Within r2SCAN, Ta₂RuAl (Immm, no. 71) is found to have a formation energy of -0.37 eV atom⁻¹.

V₂CAl (R3̄m, no. 166) (fixed V₂CSn cell) was studied in HSE06, where its electronic density of states near the Fermi level (within about 0.2 eV) equals 0.596 states/eV per atom and its mean Fermi speed equals 3.902 10⁵ m/s.

hexagonal RhB was studied in PBEsol, where its electronic density of states near the Fermi level (within about 0.2 eV) equals 0.128 states/eV per atom, its Voigt–Reuss–Hill shear modulus equals 116.7 GPa, its VRH-averaged elastic modulus E equals 310.3 GPa, its C11 equals 471.6 GPa, its C12 equals 218.5 GPa and its C13 equals 261.7 GPa.

Zn₄SSe₃ (Cm, no. 8) (-0.5% isotropic strain within the (001) plane) was studied in PBEsol, where its cell volume per atom equals 21.4 Å³/atom.